At the DFT (PBEsol) level, hexagonal Ba2H3NO6 (P-62m) (+1.2% biaxial strain in the (0001) plane) shows a total energy per atom referenced to zero strain of 0.820 meV/atom and a mean in-plane normal stress in the tension-positive convention of 1.174 GPa.

According to SevenNet-0 (machine-learned potential), orthorhombic GeLaLiP2 (Pmmm) has a volume of 19.9 Å3/atom.

At the DFT (PBEsol) level, monoclinic O6Sr2TeZn (C2/m) (+0.75% biaxial strain in the (001) plane) shows a largest Sr–ligand distance in the first coordination shell of 2.627 Å and a (001) out-of-plane strain of -0.568 %.

At the DFT (PBE) level, tetragonal Al2LaO6Y (I-42m) shows a hole effective mass (harmonic mean over directions) of 1.062 m_e.

At the DFT (PBEsol) level, tetragonal ordered Ni3Ge0.5Si0.5 (P4/mmm) (+2% biaxial strain in the (001) plane, other dimensions held) shows a total energy per atom referenced to zero strain of 12.55 meV/atom and a mean in-plane normal stress in the tension-positive convention of 9.025 GPa.

According to LAK, Na2MgSe2 (Ibam) (+2.4% uniaxial strain along [001], other dimensions held) has a me* of 0.26 m_e.

According to SevenNet-0 (machine-learned potential), trigonal IrNi3Si2 (P-3m1) has a volume of 11.7 Å3/atom.

At the PBE+D3(BJ) level, trigonal Cu3OS5Zn3 (P3m1) shows a ΔEf of -0.38 eV/atom.